Calculations on Zr2Ti [Pnma] with r2SCAN yield a V_zz at the Ti nucleus of 1.48 ×10²¹ V/m², a titanium electric field gradient (EFG) asymmetry parameter of 0.71, an absolute value of eQV_zz/h at the titanium nucleus of 8.86 MHz and a highest ν_NQR(Ti) of 1.80 MHz.